HSE run on ZrAlC2 (space group P4/mmm) finished: atomic volume = 11.6 A^3/atom
SOGGA11 run on trigonal Al1 Ga1 N1 P1 (space group P3m1), -1.5% uniaxial strain along [11-20] finished: E(ε) − E(0) = 1.734 meV per atom, uniaxial stress (tension positive) = -2.406 GPa
r²SCAN run on rhombohedral Ba2 Cu1 Pt1 (space group R3m) finished: density of states within about 0.2 eV of the Fermi energy = 0.849 states/eV per atom, average Fermi velocity = 3.451 10⁵ m/s, orientationally averaged unscreened plasma frequency = 3.289 eV, ħω_p,ab = 3.390 eV, Drude plasma frequency for light polarized along c = 3.077 eV, ⟨ρλ⟩ (orientational average) = 18.90 10⁻¹⁶ Ω m²
r2SCAN+rVV10 run on rhombohedral Ga2 Ge1 Te4 (space group R-3m) finished: D_calc = 6.337 g cm⁻³, average distance from each atom to its closest neighbor = 2.780 Å, unit-cell parameter a = 4.041 Å, c-axis lattice parameter = 40.16 Å, mean bond length between the Ga site and its 6 nearest neighbours = 2.877 Å
r2SCAN+D3(BJ) run on monoclinic B2 O4 S1 Se1 Y2 (space group Cm) finished: electron effective mass = 1.06 m0
HSE run on ZrVMo (space group Imma) finished: theoretical E_gap = 0.00 eV
HSE run on monoclinic Cu2 Mg1 Se1 Si1 Te3 (space group Cm) finished: theoretical E_gap = 1.65 eV
GGA-PBEsol run on tetragonal Ge7 Pb1 (space group I-42m) finished: density of states within about 0.2 eV of the Fermi energy = 0.056 states/eV per atom, GH = 37.12 GPa, polycrystalline Young's modulus (Hill) = 91.96 GPa, C11 = 95.00 GPa, C12 = 40.40 GPa, C13 = 40.64 GPa